Computed values

AlMe3 adsorbed on bare Si0.5Ge0.5(100), with buckled dimers (p(2×2)), coverage 0.82 per nm², reacted: split into AlC2H6 (on Ge and Si) and CH3 (on Si), 1 Al-C bond opened by rev-vdW-DF2//r2SCAN+rVV10 (remark: the same calculation in r2SCAN+rVV10 missed its lab check; one random arrangement of the alloy) -> reactive adsorption energy (against half a free Al2Me6 molecule) -1.51 eV